Computed values

Crystal  Symmetry  Case  Functional  Cell volume per atom [Å³ per atom]
ReNCl4  I4  +1.6% uniaxial strain along [001]  r2SCAN+rVV10  22.6